DFT results

r2SCAN meta-GGA predicts that S diffusion in bulk hcp Ru (remark: this method missed its lab check) has a migration barrier of the pair of substitutional S and a vacancy on Ru sites of 1.63 eV and a migration barrier of the S interstitial or interstitialcy of 0.90 eV.